Formula	Space group	Functional	Magnetic moment per atom [μB per atom]
Co7 Ta2	No. 12	HSEsol	1.26
NbVBr6	Fm-3m	SCAN	0.25
ScZrCoZn	P4mm	MS1	0.20
Co1 Ni1 Pt2	No. 187	DFT-LDA	0.82